{"formula": "γ-InSe", "case": "-1% (0001) biaxial strain", "xc": "r²SCAN+D4", "volume per atom [Å3/atom]": 29.5}
{"formula": "orthorhombic Al1 In3 N1 Sb3", "sg": "Amm2, No. 38", "xc": "DFT (LDA)", "volume per atom [Å3/atom]": 27.0}